DFT results

clean Ru(0001) slab versus a β-Si₃N₄(0001) slab with mixed termination (6.0 OH + 6.0 NH per nm²), initial uptake of tricarbonyl(trimethylenemethane)ruthenium after the inhibitor butanal (100 Pa; a layer with a one-molecule gap in each cell wherever it stays), precursor pressure of 10 Pa; transition-state theory on rev-vdW-DF2//r2SCAN+rVV10 (no better than guessing on published processes) (remark: this method missed its lab check on sticking probabilities; first steps on ideal surfaces, not a film's selectivity; the slab has a lower form; this approach missed its lab check on selectivity; uptake on Ru(0001) is rough; uptake on hydroxylated Si3N4 may be too low); log₁₀ of the uptake selectivity ratio, Ru(0001) over hydroxylated Si₃N₄, at 150 °C: 10.9